DFT results

r2SCAN run on monoclinic molybdenum diarsenide (C2/m, No. 12) finished: heat of formation = -0.3 eV atom⁻¹
TPSS run on low-cristobalite aluminium phosphate (remark: doubtful: it includes the strain energy of another functional's geometry) finished: heat of formation = -2.7 eV atom⁻¹ [expt.: AlPO4 (berlinite, P3121): formation enthalpy -1733.9 kJ/mol (single crystal, 298 K)]